Calculated properties

PBE+D3(BJ) gives Re4Se3Te5 (Pm) an electronic density of states near the Fermi level (within about 0.4 eV) of 0.507 states/eV per atom.
GGA-PBEsol gives CuAu-ordered GaAlAs2 (P-4m2) a lattice parameter a of 4.012 angstrom, a c of 5.669 angstrom, a ρ of 4.487 g cm⁻³ and an average distance from each atom to its closest neighbor of 2.456 angstrom.
GGA-PBEsol gives PbZrSrBaO6 (Pmmm) an electron effective mass of 0.31 m_e.
revPBE gives trigonal tellurium (P3221) (+1.6% uniaxial strain along [1-100]) (remark: doubtful: the differences between the cells may be largely numerical noise or rounding) a lowest zone-centre optic mode frequency (negative when imaginary) of 83.90 cm^-1.
GGA-PBE gives SiTeO4 (Cmmm) (at 20 GPa) a distance from O to its farthest first-shell neighbor of 1.831 angstrom and a volumetric strain of -8.447 %.
PBE+D3(BJ) predicts that MoSSe (Cm) (+1.5% biaxial strain in the (100) plane, other dimensions held) has an average distance from each atom to its closest neighbor of 2.451 angstrom, a d_min(S–first shell) of 2.402 angstrom and a distance from S to its farthest first-shell neighbor of 2.424 angstrom.
DFT-LDA gives BaCdPF (P4/nmm) (+1.5% biaxial strain in the (001) plane) (remark: without LO-TO splitting) a highest phonon wavenumber at q = 0 (without LO–TO splitting) of 294 cm^-1.
HSE predicts that PbCdSeTe (R3m) (at 3 GPa) has a theoretical band gap of 0.33 eV.
rigid-ion Morse (force field) gives rutile TiO2 (P42/mnm) a compression modulus of 227 GPa. When it is measured, the bulk modulus is 203 GPa (rutile, powder, isothermal, K' assumed 4, cubic anvil press XRD).
GGA-PBE gives an ultrathin sheet of PbSnSSe (+2.25% biaxial strain in its plane) (remark: doubtful) an IP of 4.04 eV.
GGA-PBEsol gives ZrHf2GeO8 (P2/m) (-1.5% biaxial strain in the (001) plane) a volume per atom of 11.6 Å³/atom.
GFN1-xTB (tight binding) gives AlGaIn2N4 (Cm) (-0.75% uniaxial strain along [100]) a volume per atom of 14.8 Å³/atom.